Simulation summary

Calculations on monoclinic ordered PdGe0.5Si0.5 (#4) with DFT-r2SCAN yield a calculated density of 8.347 g/cc, an average distance from each atom to its closest neighbor of 2.481 Å, an a of 4.915 Å, a b lattice parameter of 4.639 Å, a cell parameter along the c axis of 5.503 Å and an interaxial angle β in the conventional cell of 96.13 degrees.

With DFT-r2SCAN, we obtain for cubic HfRhAgSn (#216) a calculated density of 11.81 g/cc, an average distance from each atom to its closest neighbor of 2.852 Å, an a of 6.586 Å and a mean bond length between the Hf site and its 8 nearest neighbours of 2.852 Å.

Calculations on Mg2SbP3 (Cmc21) with DFT-r2SCAN yield a calculated density of 2.927 g/cc, an average distance from each atom to its closest neighbor of 2.482 Å, an a of 12.43 Å, a b lattice parameter of 7.159 Å, a cell parameter along the c axis of 6.713 Å and a mean bond length between the P site and its 4 nearest neighbours of 2.530 Å.

Calculations on trigonal ordered Cd0.625Hg0.375S (#156) (ordering with P3m1 symmetry, 38% of pairs unlike) with DFT-r2SCAN yield a calculated density of 5.727 g/cc, an average distance from each atom to its closest neighbor of 2.554 Å, an a of 4.182 Å and a cell parameter along the c axis of 27.19 Å.

Calculations on KNaMnH6 (P42/mmc) with DFT-PBEsol yield a calculated density of 1.798 g/cc, an average distance from each atom to its closest neighbor of 1.882 Å, an a of 5.448 Å and a cell parameter along the c axis of 7.659 Å.

Calculations on tetragonal Sr2Co4CuSb3 (#115) with DFT-r2SCAN yield a calculated density of 7.005 g/cc, an average distance from each atom to its closest neighbor of 2.700 Å, an a of 4.370 Å, a cell parameter along the c axis of 10.42 Å and an average Co-site bond length (first coordination sphere) of 2.547 Å.

Calculations on monoclinic NdMnOTe2 (#12) with DFT-PBEsol yield a calculated density of 7.461 g/cc, an average distance from each atom to its closest neighbor of 2.401 Å, an a of 11.76 Å, a b lattice parameter of 3.970 Å, a cell parameter along the c axis of 8.978 Å and an interaxial angle β in the conventional cell of 92.16 degrees.

With DFT-r2SCAN, we obtain for orthorhombic YZn2Ga (#63) a calculated density of 6.616 g/cc, an average distance from each atom to its closest neighbor of 2.668 Å, an a of 4.348 Å, a b lattice parameter of 10.19 Å, a cell parameter along the c axis of 6.560 Å and a mean bond length between the Ga site and its 11 nearest neighbours of 2.910 Å.

With DFT-PBEsol, we obtain for triclinic La6FeCoC8 (#2) a calculated density of 6.606 g/cc, an average distance from each atom to its closest neighbor of 1.885 Å, an a of 5.696 Å, a b lattice parameter of 5.703 Å, a cell parameter along the c axis of 8.462 Å and an average La-site bond length (first coordination sphere) of 2.983 Å.

Calculations on tetragonal ScNiNSe (#123) with DFT-PBEsol yield a calculated density of 5.871 g/cc, an average distance from each atom to its closest neighbor of 2.303 Å, an a of 3.257 Å, a cell parameter along the c axis of 5.241 Å and a mean bond length between the Se site and its 6 nearest neighbours of 2.409 Å.

With DFT-r2SCAN, we obtain for trigonal PtRuF6 (#149) a calculated density of 7.129 g/cc, an average distance from each atom to its closest neighbor of 2.007 Å, an a of 4.868 Å, a cell parameter along the c axis of 4.655 Å and a mean bond length between the Pt site and its 6 nearest neighbours of 2.045 Å.

With DFT-PBEsol, we obtain for cubic LaB6 (#221) a calculated density of 4.803 g/cc, an average distance from each atom to its closest neighbor of 1.847 Å, an a of 4.130 Å and a mean bond length between the La site and its 24 nearest neighbours of 3.035 Å. Experimentally, LaB6 (Pm-3m) has a density of 4.76 g/cm³ (cubic, 298 K) and a = 4.157 Å (CaB6 type).

With DFT-HSE06, we obtain for trigonal CsHgAlCl6 (#149) a calculated density of 3.245 g/cc, an average distance from each atom to its closest neighbor of 2.505 Å, an a of 6.624 Å, a cell parameter along the c axis of 7.718 Å and a mean bond length between the Al site and its 6 nearest neighbours of 2.338 Å.

With DFT-PBEsol, we obtain for monoclinic In3Te2S2 (#12) a calculated density of 5.711 g/cc, an average distance from each atom to its closest neighbor of 2.734 Å, an a of 15.17 Å, a b lattice parameter of 4.009 Å, a cell parameter along the c axis of 6.991 Å and an interaxial angle β in the conventional cell of 114.7 degrees.

With DFT-HSE06, we obtain for Li8Se3SO16 (P2) a calculated density of 2.898 g/cc, an average distance from each atom to its closest neighbor of 1.697 Å, an a of 6.161 Å, a b lattice parameter of 7.126 Å, a cell parameter along the c axis of 7.575 Å and an interaxial angle β in the conventional cell of 90.86 degrees.

With DFT-PBEsol, we obtain for triclinic FeRh2S4 (#2) a calculated density of 6.319 g/cc, an average distance from each atom to its closest neighbor of 2.287 Å, an a of 3.429 Å, a b lattice parameter of 5.973 Å, a cell parameter along the c axis of 5.999 Å and an average S-site bond length (first coordination sphere) of 2.351 Å.